Computed values

Crystal, Symmetry, Theory, Remark, Pb2ZrSnO6–Pb2HfSnO6 mixing energy (Pmm2 endmembers as reference) [meV atom⁻¹]
Pb4HfZrSn2O12, Amm2, PBEsol, doubtful: the cell and its end members may not have kept one structure, 0.009